## BaPd2InAl (space group P4/nmm)
HSE06 results
remark: doubtful
density of electronic states g(E) within roughly 0.2 eV on either side of the Fermi level: 0.524 states/eV per atom